Crystal  Symmetry  System  Functional  Phonon frequency below which 50% of the heat is carried [cm⁻¹]  Phonon frequency below which 90% of the heat is carried [cm⁻¹]
CrSiTe3  R-3  at 600 K  r2SCAN+rVV10  44  78